DFT results

compound  symmetry  functional  isotropic shear modulus [GPa]  isotropic Young's modulus [GPa]  isotropic Poisson's ratio  elastic constant C11 [GPa]  elastic constant C12 [GPa]  elastic constant C13 [GPa]  measured
LiSrAlF6  P-31c  BEEF-vdW  29.4  75.5  0.282  96.4  34.9  40.7  Young's modulus 109 GPa (trigonal, 300 K)